Q: What does r2SCAN give for HfGa2 (Cmcm)?
A: The energy of formation is -0.41 eV/atom.

Task: estimate the r2SCAN result for SrCaCo4O4 (I422).
Answer: energy of formation -0.87 eV/atom

Q: What does r2SCAN give for MoMnGaC (P-3m1)?
A: The energy of formation is -0.18 eV/atom.

Q: What does HSE06 give for Sr4MgS5 (I4/mmm)?
A: The energy of formation is -2.07 eV/atom.

Q: What does PBEsol give for NbInF3 (Pm-3m)?
A: The energy of formation is -1.66 eV/atom.

Q: What does HSE06 give for Y2Cu2In (P4/mbm) (remark: doubtful: it includes the strain energy of another functional's geometry)?
A: The energy of formation is -0.43 eV/atom.

Task: estimate the r2SCAN+rVV10 result for Ti5Co4Pt (P4/mmm).
Answer: energy of formation -0.51 eV/atom

Q: What does HSE06 give for InScGe2O7 (C2) (ordering with C2 symmetry, 33% of pairs unlike)?
A: The energy of formation is -2.23 eV/atom.

Q: What does PBEsol give for Zn2GaBiO6 (R3)?
A: The energy of formation is -1.38 eV/atom.

Q: What does HSE06+D3(BJ) give for V5Te2 (I4/mmm)?
A: The energy of formation is -0.20 eV/atom.

Q: What does PBEsol give for U2Nb (P6/mmm)?
A: The energy of formation is 0.02 eV/atom.

Task: estimate the rev-vdW-DF2 result for Bi2Sb4SeTe8 (P3m1).
Answer: energy of formation -0.17 eV/atom

Task: estimate the HSE06 result for BaMnSb2O8 (C2/m).
Answer: energy of formation -1.62 eV/atom

Q: What does PBEsol give for SrGeF (R-3m)?
A: The energy of formation is -2.20 eV/atom.

Task: estimate the vdW-DF2 result for Li4Co7O16 (P2_1).
Answer: energy of formation -1.51 eV/atom

Q: What does OFR2 give for ordered TaSi0.5Ge1.5 (C2) (remark: doubtful: it includes the strain energy of another functional's geometry)?
A: The energy of formation is -0.21 eV/atom.